DFT results

C3 S8 [P-1] (at p = 3 GPa) was studied in rVV10, where its lowest zone-center optical phonon frequency (negative if imaginary) equals 51.57 cm⁻¹.

Within r²SCAN, Cu2 Lu1 Mg1 [Fm-3m] is found to have a lowest zone-center optical phonon frequency (negative if imaginary) of 92.72 cm⁻¹.

Within PET-OMat-S (machine-learned potential), Cu5 Li4 [I4/mmm] is found to have a lowest zone-center optical phonon frequency (negative if imaginary) of 124.3 cm⁻¹.

Sr2RhZn [Amm2] was studied in SevenNet-l3i5 (machine-learned potential), where its lowest zone-center optical phonon frequency (negative if imaginary) equals 66.27 cm⁻¹.

NaInSb [P1] was studied in PET-OMAD-S (machine-learned potential), where its lowest zone-center optical phonon frequency (negative if imaginary) equals 52.42 cm⁻¹.

Within PET-MAD-S 1.6 (machine-learned potential), C3 Nb3 Ti1 [R3m] is found to have a lowest zone-center optical phonon frequency (negative if imaginary) of 89.45 cm⁻¹.

Within MACE-MPA-0 (machine-learned potential), Cu2 Mn1 O6 Te1 [R3] is found to have a lowest zone-center optical phonon frequency (negative if imaginary) of 112.8 cm⁻¹.

Within PET-OMat-S (machine-learned potential), hafnium silicon selenide (HfSiSe) [P4/nmm] (under biaxial strain of +1% in the (100) plane) is found to have a lowest zone-center optical phonon frequency (negative if imaginary) of 85.50 cm⁻¹.

Within PET-OMat-S (machine-learned potential), Co1 Ir1 Sc2 [P4/mmm] is found to have a lowest zone-center optical phonon frequency (negative if imaginary) of 127.4 cm⁻¹.

Within PET-OMat-S (machine-learned potential), Cr1 Hf1 N7 Ti5 [R3m] is found to have a lowest zone-center optical phonon frequency (negative if imaginary) of 79.48 cm⁻¹.

Ag1 Cu2 Ga1 Te4 [I-42m] was studied in SevenNet-0 (machine-learned potential), where its lowest zone-center optical phonon frequency (negative if imaginary) equals 30.29 cm⁻¹.

Within MACE-MPA-0 (machine-learned potential), CdPdPtGe2 [I-4m2] (remark: doubtful: it relaxed to a cell whose proportions differ from the given one's by over 8%) is found to have a lowest zone-center optical phonon frequency (negative if imaginary) of 25.28 cm⁻¹.

Within MACE-MPA-0 (machine-learned potential), Al1 Ba1 Cu1 Lu1 O5 [P4mm] is found to have a lowest zone-center optical phonon frequency (negative if imaginary) of 80.09 cm⁻¹.

Ag5 Ta1 Zn4 [P4/mmm] was studied in GGA-PBEsol, where its lowest zone-center optical phonon frequency (negative if imaginary) equals 40.30 cm⁻¹.

Within PET-MAD-S 1.6 (machine-learned potential), γ-zirconium monohydride is found to have a lowest zone-center optical phonon frequency (negative if imaginary) of 156.2 cm⁻¹.

Fe1 Ge2 Mg1 Zr1 [C2/m] was studied in MACE-MPA-0 (machine-learned potential), where its lowest zone-center optical phonon frequency (negative if imaginary) equals 74.71 cm⁻¹.